Sn3PtS6Se2 (P3m1), Sb substituting for Se (next to 3 Pt), 1 in 6 by ωB97X (remark: doubtful: the run may have ended in a false, metastable or unconverged electronic or spin state) → net spin magnetic moment per cell 0.500 μ_B, maximum local spin moment 0.079 μ_B
AlB2P3 (P63mc), Ga substituting for B (site 2 of 2), 1 in 16 by rev-vdW-DF2 (remark: doubtful: it includes the strain energy of another functional's geometry) → energy of substitution 0.42 eV
yttrium hexaboride (Pm3̄m), chlorine atom occupying a boron lattice site, 1 in 24 by DFT (r2SCAN) (remark: doubtful) → energy of substitution 4.39 eV
Ta₇NbN₄ (P3m1), neutral tantalum self-interstitial, 48-atom cell by DFT-PBEsol → N(E) within ~0.4 eV of E_F 0.431 states/eV per atom
(100)-oriented PrSF surface (P4/nmm), 5.8 Å film by DFT-PBEsol → electron work function 4.28 eV
(100)-oriented BaCuAlSi₂ surface (I4̄m2), 8.7 Å film by r2SCAN+rVV10 → N(E) within ~0.2 eV of E_F 0.310 states/eV per atom
(112̄0)-oriented CoPt₂Ni₄ surface (R3m), 6.5 Å film by DFT (r2SCAN) → γ_surf 2.08 J/m2
Mg₂NiAl₃ (P6₃/mmc), neutral aluminum monovacancy, 36-atom cell, from the pure elements by DFT-PBEsol → E_f 0.99 eV
ZrAuInSn (Pmmm), neutral gold monovacancy, 32-atom cell by OFR2 → N(E) within ~0.4 eV of E_F 0.425 states/eV per atom
Zr₂Sn₂S₇Se (Pm), 2D form, 2 layers by HSE12 (remark: doubtful) → electron affinity 5.99 eV
BaGa₃Si (I4mm), neutral barium self-interstitial, 45-atom cell, from the pure elements by DFT (LDA) (remark: doubtful: it includes the strain energy of another functional's geometry) → E_f 2.61 eV
Sr4Ag (Pm-3m), neutral H interstitial, 35-atom cell by DFT (r2SCAN) → maximum host-atom displacement 0.247 Å
PbCd₅S₃Te₃ (Cm), neutral cadmium monovacancy (site 4 of 5), 36-atom cell, from the pure elements by optPBE-vdW (remark: doubtful: it includes the strain energy of another functional's geometry) → E_f 1.76 eV
LiNbO3-type ZnSnO3 (R3c), V substituting for Sn, 1 in 8 by LC-ωPBE (remark: doubtful: the run may have ended in a false, metastable or unconverged electronic or spin state) → computed width of the largest electronic gap close to E_F 2.266 eV, computed energy of the lowest unoccupied state relative to the highest occupied state 0.000 eV; vs measured: undoped ZnSnO3 (R3c): band gap 3.4 eV
MgHgSe2 (Cm), (010) surface, 10.7 Å film by hybrid DFT (HSE06) → ionisation energy 6.32 eV
CsCl-type RhIn (Pm3̄m), aluminum atom occupying an indium lattice site, 1 in 16 by vdW-DF-cx (remark: doubtful: it includes the strain energy of another functional's geometry) → energy of substitution -0.91 eV
(100)-oriented Hg₂SiS₄ surface (I4̄2m), 8.7 Å film by DFT (LDA) → computed direct band gap 1.922 eV
tetragonal palladium monosulfide, magnesium atom occupying a palladium lattice site (site 2 of 3), 1 in 16 by DFT-PBEsol → energy of substitution -1.28 eV
(110)-oriented Rh₅CuAl₄ surface (P4/mmm), 4.2 Å film by HISS → computed electronic band gap 0.00 eV
Ag2HgGeTe3S (P1) by DFT (LDA) (remark: doubtful: it includes the strain energy of another functional's geometry) → ΔH_f -0.07 eV per atom
RbKCu₂H₄ (F4̄3m) by DFT (LDA) (remark: doubtful) → average electron effective mass 0.36 m_e
Gd₃Ag₃SiGe₂ (P6̄) by DFT (r2SCAN) → B_0 88 GPa
CuAlSe2 (R3m), (11-20) surface, 5.9 Å film by HSEsol (remark: doubtful: this k-mesh is coarse for a metal) → electron affinity 4.93 eV
Y₄CuZn₂Ga (R3̄m), mercury atom occupying a zinc lattice site, 1 in 8 by DFT (r2SCAN) → cell length a 5.024 Å, c 24.62 Å, average bond length at the dopant site (8 nearest neighbors) 3.132 Å, change in average atomic volume 0.868 %